Computed values

compound & case & method & remark & result \\
\hline
CN adsorbed on Ni(111) & in-plane cell area 0.85 nm² & r2SCAN+rVV10//rev-vdW-DF2 & not checked against measurements & adlayer formation energy per adsorbate at 1.2 nm⁻², from CH$_{4}$(g), NH$_{3}$(g) and H$_{2}$(g) 2.21 eV; adlayer formation energy per adsorbate at 2.4 nm⁻², from CH$_{4}$(g), NH$_{3}$(g) and H$_{2}$(g) 2.19 eV; adlayer formation energy per adsorbate at 3.5 nm⁻², from CH$_{4}$(g), NH$_{3}$(g) and H$_{2}$(g) 2.24 eV; adlayer formation energy per adsorbate at 4.7 nm⁻², from CH$_{4}$(g), NH$_{3}$(g) and H$_{2}$(g) 2.23 eV \\
SiH$_{3}$ adlayer on the Si-terminated ZrSi$_{2}$(021) surface (c < a < b) & in-plane cell area 0.92 nm² & optB88-vdW//rev-vdW-DF2 & not checked against measurements & integral formation energy per adsorbate at 7.6 nm⁻², SiH$_{4}$(g)/H$_{2}$(g) references -0.41 eV \\
Ti-covered C54-TiSi$_{2}$(111) surface with Si termination (atomic Ti adlayer) & in-plane cell area 1.36 nm² & optB88-vdW//rev-vdW-DF2 & not checked against measurements; lies above a mixture of thinner and denser layers in rev-vdW-DF2; the program warned about an electronic state & E$_{form}$ per adsorbate (mean, 4.4 nm⁻², μ_Ti = bulk Ti) -0.12 eV \\
CH$_{3}$C-covered Si-terminated PtSi(011) (cell axes b < a < c) & in-plane cell area 1.58 nm² & r2SCAN+rVV10//rev-vdW-DF2 & not checked against measurements; the surface itself rearranges; at best metastable in rev-vdW-DF2; lies above a mixture of thinner and denser layers in rev-vdW-DF2; may be far too high, as forms that rebuild the surface were set aside & integral formation energy per adsorbate at 6.3 nm⁻², CH$_{4}$(g)/H$_{2}$(g) references 2.67 eV \\